monoclinic Hg6SeSTe4 in C2, no. 5 by vdW-DF3-opt2 → electron effective mass 0.48 electron masses
monoclinic NiC2N2Se2 in C2/m, no. 12 by mBJ (remark: doubtful) → electron effective mass 1.78 electron masses
tetragonal CaAc2O4 in I4/mmm, no. 139 by r2SCAN meta-GGA → electron effective mass 0.52 electron masses
rhombohedral BaTa2As2O11 in R-3m, no. 166 by GGA-PBEsol → electron effective mass 0.63 electron masses